Crystal; Symmetry; System; Functional; Remark; Result
Ba2PtPd3Ga4; C222; -; HSE06; doubtful: it relaxed to a cell whose proportions differ from the given one's by over 8%; electronic density of states near the Fermi level (within about 0.4 eV) 0.427 states/eV per atom
YScHf2P4; P2/m; neutral N interstitial, 32-atom cell, from the pure elements; HSE06; doubtful: it includes the strain energy of another functional's geometry; formation energy E_f 0.99 eV